Simulation summary

[DD-PBE0 on HSE06 geometries] wurtzite aluminum nitride (#186), manganese incorporated on the aluminum sublattice, charge -1, spin 5/2, about C3v symmetry, nucleus: Al with 4 N at 1.84 to 1.91 Å, 3.08 Å from the atom with the most spin, mean of 3 alike: ²⁷Al CQ = -4.34 MHz, net spin within the atom's Voronoi cell = 0.008 electrons
[PBEsol on HSE06 geometries] alpha-aluminum oxide (#167), complex formed by magnesium incorporated on the aluminum sublattice and silicon incorporated on the aluminum sublattice, charge +1, spin 1/2, about C1 symmetry, nucleus: Al with 6 O at 1.83 to 2.05 Å, 2.05 Å from the atom with the most spin: ²⁷Al CQ = 2.71 MHz, net spin within the atom's Voronoi cell = -0.003 electrons